Simulation summary

[CHGNet 0.3.0 (machine-learned potential)] PdCd (P-6m2, No. 187), using the AgCd cell parameters: C44 = 0.42 GPa, ν_VRH = 0.469, longitudinal wave velocity of the polycrystalline aggregate = 2.439 km s⁻¹, shear sound speed (polycrystalline) = 0.591 km s⁻¹, θD from elastic constants = 74.46 K
[PBEsol] InGa2AlO6 (R3, No. 146): bulk elastic modulus = 202 GPa
[PBE] YAlP2 (P3m1), on the lattice of InAlP2: calculated bandgap = 1.2 eV
[LDA (VWN)] rock-salt vanadium carbide: DOS within ~0.2 eV of EF = 0.566 states/eV per atom, mean carrier speed at the Fermi energy = 4.675 10⁵ m/s
[GFN1-xTB (tight binding)] SnSi7 (R3m, No. 160), (0001) in-plane biaxial strain of +1%: atomic volume = 23 Å³ per atom
[MACE-MPA-0 (machine-learned potential)] L12 NiAu3 (Pm-3m): atomic volume = 16 Å³ per atom
[optB88-vdW] Cd2SeTe (R3m, No. 160) (remark: without LO-TO splitting): ω_max(Γ) = 168 cm^-1
[PBE] Mg2TiSiO6 (R3), -0.8% biaxial strain in the (10-10) plane (remark: doubtful): direction-averaged hole mass mh (harmonic mean) = 1.683 mₑ
[rSCAN] Na2BaMgP2O8 (P-3, No. 147), (0001) in-plane biaxial strain of -2.25%: calculated minimum direct band gap = 6.159 eV
[PBE+D3(BJ)] 2H-niobium diselenide: DOS within ~0.2 eV of EF = 0.858 states/eV per atom
[r2SCAN] W3MoS7Te, 2D slab, isotropic in-plane strain of -1.2% (remark: doubtful): ionisation energy = 5.4 eV
[WC] CoNiGe2 (Pmc2_1, No. 26): DOS within ~0.2 eV of EF = 0.361 states/eV per atom